DFT results

We ran RPBE//rev-vdW-DF2 on CH2CHCHC* → CHCHCHC* + H* on Ir(100) (remark: not checked against measurements) and found that its reaction energy for separately adsorbed reactants and products is -0.34 eV.